Formula	Space group	Case	Functional	Computed band gap E_g [eV]
Cd5SSe2Te2(010)	Cm	4.4 Å slab	HISS	3.10
HfSb2(010)	Pnnm	11.2 Å slab	HSE06	0.00
Ga4N3P	R3m	-	r2SCAN+SOC	0.00
C2Y3(11-20)	R-3m	7.2 Å slab	AM05	0.00
InAl3P2As2	Cm	(010) surface, 10.0 Å film	r2SCAN	1.34
B3InN4(11-20)	P3m1	4.1 Å slab	HSE12s	1.46
Fe2Ni7Pd3	Cmmm	-	HSE06	0.00
Ag2HgGeS3Se	Cm	(010) surface, 7.9 Å film	r2SCAN	1.88
Al3IrPd2Y3(10-10)	P-62m	18.1 Å slab	HSE06	0.00
As5Ga6P	Cm	-	HSE06	1.60
GeMn2	-	thin (10-10)-oriented layer, thickness t ≈ 14 Å	HSEsol	0.00
AlGaO4Zn	Imma	-	GW (G0W0 from HSE06)	6.04